First-principles data

crystal  symmetry  system  method  remark  isotropic part of the ⁷⁵As hyperfine interaction [MHz]  ⁷⁵As dipolar hyperfine coupling A$_{dip}$ (A∥ = A$_{iso}$ + 2A_dip) [MHz]
zinc-blende GaAs  F-43m  As on Ga's site next to B on Ga's site, charge +1, spin 1/2, about Cs symmetry, nucleus: As with 1 B at 2.14 Å and 3 Ga at 2.49 Å, 3.43 Å from the atom with the most spin  r2SCAN on HSE06 geometries  the isotropic part lacks core polarization; in a test radical the isotropic part was over 25% off the all-electron value  91.7  5.85